Simulation summary

At the harmonic transition-state theory on RPBE//rev-vdW-DF2 level, the reaction Hf(CH3)(NH3)Cp2* → Hf(CH3)(NH2)Cp2* + H* on Hf/N-terminated HfN(100) shows a log10 of the forward rate constant in s⁻¹ (200 °C) of 13.0, a log10 of the forward rate constant in s⁻¹ (300 °C) of 13.1, a log10 of the forward rate constant in s⁻¹ (400 °C) of 13.1 and a log10 of the backward rate constant in s⁻¹ (300 °C, per site at unit coverages) of 0.4. At the harmonic transition-state theory on RPBE//rev-vdW-DF2 level, the reaction CH2C(O)CHC(CH2)O* + O* → CH2C(O)CHC(CH)O* + OH* on Rh(100) shows a log10 of the forward rate constant in s⁻¹ (200 °C, per site at unit coverages) of 0.2, a log10 of the forward rate constant in s⁻¹ (300 °C, per site at unit coverages) of 2.4, a log10 of the forward rate constant in s⁻¹ (400 °C, per site at unit coverages) of 3.9 and a log10 of the backward rate constant in s⁻¹ (300 °C, per site at unit coverages) of 2.9.